Calculated properties

near-interfacial V_O in an amorphous Al2O3/SiO2 bilayer, both layers amorphous, site in the amorphous SiO2 film, 0.1 Å off interface 2, bonds to 1 aluminum and 1 silicon | HISS (remark: one site in one model; a metastable level in HSE06; a nearby site is lower; a lower state of another sort isn't counted; includes a wider rearrangement of the stack; not converged with the cell's size; the same calculation in HSE06 missed its lab check) | (+2/+1) charge transition level above the VBM of amorphous Al2O3: 2.55 eV